First-principles data

Formula, Symmetry, Theory, Direct absorption edge (α = 1 μm⁻¹) [eV], Calculated onset energy in excess of the band gap E_g [eV], Direct absorption edge (α = 10 μm⁻¹) [eV], Coefficient of direct absorption for 589 nm light [per μm], Theoretical maximum power conversion efficiency of a 0.5 μm thick solar cell from direct absorption [%]
BaBe2SnCl8, No. 148, r2SCAN+rVV10 shifted to the HSE06 gap, 4.85, 0.07, 4.87, 0.00, 0.0
C3H12NNaO8P2, P-1, r2SCAN+rVV10 shifted to the HSE06 gap, 6.84, 0.16, 8.36, 0.00, 0.0
Ge2B2O5, P1, r2SCAN shifted to the HSE06 gap, 4.50, 0.15, 4.95, 0.00, 0.0
SrLa2F8, No. 8, r2SCAN shifted to the HSE06 gap, 9.09, 0.07, 9.22, 0.00, 0.0